Simulation summary

crystal, symmetry, theory, work function Φ [eV]
(0 0 1) Y3PtGe2 surface, "Pnma, no. 62", r²SCAN, 3.46